formula	space group	case	method	remark	isotropic ⁷³Ge hyperfine constant [MHz]	anisotropic ⁷³Ge hyperfine coupling constant b (A∥ = a + 2b) [MHz]
rutile germanium(IV) oxide	-	pair made of silicon substituting for germanium and nitrogen substituting for oxygen (Si_{Ge}–N_{O}), charge 0, spin 1/2, about C2v symmetry, nucleus: Ge with 5 O at 1.88 to 1.92 Å and 1 N at 1.93 Å, 1.93 Å from the atom with the most spin, mean of 2 alike	DD-PBE0 on HSE06 geometries	the isotropic part lacks core polarization	20.3	0.53
diamond-cubic Ge	Fd-3m	Mg on Ge's site, at the measured lattice, charge -1, spin 1/2, about Cs symmetry, nucleus: Ge with 4 Ge at 2.45 Å, 3.89 Å from the atom with the most spin	PBEsol on HSE06 geometries	not fully relaxed; probably depends on the cell's size; sensitive to the k-mesh; the isotropic part lacks core polarization	-2.59	-1.35